DFT results

TiCrAl6 (P4/mmm) by DFT-PBEsol -> near-Fermi-level density of states (DOS, window half-width ≈ 0.4 eV) 0.486 states/eV per atom, spin polarisation in the vicinity of the Fermi level 5.96 %, maximum local spin moment 1.700 μB
MnFe2Si (Fm-3m) by PBEsol+DMFT -> largest long-lived d-shell local moment in the paramagnetic state 2.671 μB, maximum instantaneous local moment of a d shell 3.014 μB